crystal; space group; case; theory; remark; result
carbon (C); Fmmm; neutral single vacancy, 24-atom host supercell; HSEsol; doubtful: the moment doesn't fit the electron count, so bands are partly filled on this k-mesh; "computed energy separation between the highest filled and lowest empty states 0.000 eV; total magnetic moment per cell 0.667 μB; largest local spin magnetic moment μ_spin 0.276 μB"
Hf2TiS6; P-3m1; Hf-site In, 12.5% In-doped; rev-vdW-DF2; -; computed energy separation between the highest filled and lowest empty states 0.000 eV
ordered Ga0.5Al0.5As0.5Sb0.5; R3m; neutral missing As atom, 28-atom host supercell; DFT-PBEsol; -; computed energy separation between the highest filled and lowest empty states 0.000 eV
Bi2Se3; -; neutral Se vacancy (3-fold site) in a sheet, 35-atom cell; HSEsol; -; computed energy separation between the highest filled and lowest empty states 0.801 eV
ordered W0.5Mo0.5STe; P-6m2; neutral missing S atom, 24-atom host supercell; rev-vdW-DF2; doubtful: the moment doesn't fit the electron count, so bands are partly filled on this k-mesh; computed energy separation between the highest filled and lowest empty states 0.000 eV
In4Ga2As5Sb; P3m1; As-site Si (site 1 of 5), 20% Si-doped; PBE+D3(BJ); -; computed energy separation between the highest filled and lowest empty states 0.000 eV
Sc3In2N5; R-3m; Ti substituting for Sc (site 1 of 2), 16.7% Ti; DFT-PBEsol; -; computed energy separation between the highest filled and lowest empty states 0.000 eV
CaCdPCl; Pmm2; Cl-site S, 12.5% S-doped; DFT-PBE; -; computed energy separation between the highest filled and lowest empty states 0.000 eV